| Formula | Space group | Functional | V/N [Å³ per atom] |
|---|---|---|---|
| BiCdP | C2 | r2SCAN+rVV10 | 27 |